- a-InGaZnO4 at a low density of 5.24 g/cm³, O atom (neighbours Ga at 1.78 Å (which has 2 O), Zn at 1.94 Å (4 O), Zn at 1.96 Å (4 O); 2.9 Å from the defect) at an O vacancy holding one H (charge 0; as H on metal; the missing O was bonded to 2 Ga and 1 Zn; nearest metals Ga at 1.7 Å, Ga at 1.8 Å, Zn at 3.1 Å, Zn at 3.4 Å and In at 3.8 Å): HSE06 on r²SCAN geometries (remark: a learned potential made the glass; this form is never the stable one in HSE06) net s spin on the atom (in its PAW sphere) 0.003 electrons, net p spin on the atom (in its PAW sphere) 0.064 electrons